DFT results

CsCaH3 (space group Pm-3m) was studied in r²SCAN+D4, where its V/N equals 19.3 Å^3/atom.

Within PET-OMat-S+D3(BJ) (machine-learned potential), SrPbHf2O6 (space group Amm2) (-2.4% uniaxial strain along [010]) is found to have a V/N of 13.7 Å^3/atom.

orthorhombic Hg3Sb (mercury antimonide) (space group Pmmm, #47) (at 4 GPa) was studied in PET-OMat-S (machine-learned potential) (remark: doubtful: it relaxed to a cell whose proportions differ from the given one's by over 8%), where its V/N equals 24.5 Å^3/atom.

Within PBE+D4, double perovskite Sr2AlSbO6 (at 10 GPa) is found to have a V/N of 11.3 Å^3/atom.